When a Zn atom (bonded to 4 O; to 5 O without the defect; 2.35 Å from the defect) at an O vacancy with one H 4.3 Å away (charge -1; as H on metal; the missing O was bonded to 2 In and 2 Zn; the metals nearest to the vacant site are In at 1.7 Å, Zn at 1.9 Å, Zn at 2.0 Å, Zn at 2.6 Å and Zn at 3.3 Å) in amorphous indium gallium zinc oxide with an atomic ratio of In:Ga:Zn = 1:1:2 is calculated with LAK on r2SCAN geometries (remark: such values missed their lab check; a learned potential made the glass; it may ionize in a larger cell; metals trap two of the electrons, and in HSE06 such forms are almost never as stable as charge +1; includes a lasting rearrangement of the glass), the ⁶⁷Zn NMR quadrupolar coupling parameter C_Q is 31.4 MHz.

When SrZrO3 in the perovskite structure with 1 Ta and 1 N substituting for Zr and O, respectively, per 8 f.u. (most stable configuration found, fully relaxed, P1 symmetry, pseudocubic a ≤ b ≤ c) is calculated with DFT (LDA) (remark: the same calculation in PBEsol on the r2SCAN+rVV10 structure missed its lab check), the electronic dielectric constant along a is 4.77, the bb component of the electronic dielectric tensor is 4.79 and the ε∞ (E ∥ c) is 5.02.

When Zr-site Y adjacent to Zr-site Y in baddeleyite (zirconia) (charge -1, spin 1/2, about C1 symmetry, nucleus: O with 2 Zr at 2.00 to 2.14 Å and 1 Y at 2.18 Å, 2.87 Å from the atom with the most spin) is calculated with DD-PBE0 on HSE06 geometries (remark: this charge is never the stable one), the ¹⁷O A_iso is -6.77 MHz, the ¹⁷O dipolar hyperfine coupling T (A∥ = a_iso + 2T) is -6.41 MHz, the ¹⁷O nuclear quadrupole coupling e²Qq/h is -1.15 MHz and the site spin magnetisation (Voronoi-cell integration) is 0.036 electrons.

When an ordered monolayer of the silanetriol C8H20O3Si (O-H* + R-Si(OH)3 → O-Si(OH)2R* + H2O, R = octyl) on hydroxylated rutile SnO2(110), with 4.7 terminal OH and 4.7 bridging OH per nm² (packing density 3.11 molecules/nm², 2 per supercell) is calculated with rev-vdW-DF2 (remark: not checked against measurements; sensitive to the slab's thickness; the silanes aren't cross-linked), the monolayer formation energy per molecule from the uncoated substrate and the vapor (negative values favorable) is -1.01 eV and the SAM formation energy per area vs the unfunctionalized surface and gas-phase precursor (favorable when negative) is -3.1 eV/nm².

When the reaction Ni(EtCp)2* → Ni(cyclo[C(CHCH3)CHCHCHCH])(EtCp)* + H* on Al-terminated NiAl(100) is calculated with harmonic transition-state theory on rev-vdW-DF2 (remark: this method missed its lab check on barriers), the log10(k1/s⁻¹), forward step, T = 200 °C is 5.9, the log10(k1/s⁻¹), forward step, T = 300 °C is 7.3, the log10(k1/s⁻¹), forward step, T = 400 °C is 8.2 and the log10 of the reaction probability per gas-surface collision at 300 °C is 0.0.

We ran RPBE on rescaled r2SCAN geometries on an isolated [0001] nanowire with a diameter of 0.97 nm, made of Pd2Al3 (P-3m1) (Al14Pd10 per period, 24 atoms in total) and found that its N(EF) is 0.477 states/(eV atom).

When interstitial Pd inside the layer in free-standing monolayer 2H-MoSe2 is calculated with r2SCAN+rVV10 with spin–orbit coupling (remark: the same atoms are lower as another defect; such values missed their lab check), the (+1/+2) defect level above the top of the valence band is -0.43 eV, the (+1/+2) defect level below the bottom of the conduction band is 1.89 eV, the absolute (+2/+1) transition level (vacuum level = 0) is -5.91 eV, the (0/+1) defect level above the top of the valence band is 0.38 eV, the (0/+1) defect level below the bottom of the conduction band is 1.08 eV and the absolute (+1/0) transition level (vacuum level = 0) is -5.10 eV.

When a Ga atom (bonded to 5 O; 3.39 Å from the defect) at interstitial H (charge -1; as H on metal; nearest metals Ga at 1.5 Å, Ga at 2.6 Å, Ga at 2.6 Å, Ga at 2.7 Å and Ga at 3.4 Å) in amorphous Ga2O3 is calculated with HSE06 on r2SCAN geometries (remark: such values missed their lab check; a learned potential made the glass; usually not the lowest form at this charge), the ⁷¹Ga quadrupole coupling constant (C_Q) is -28.1 MHz.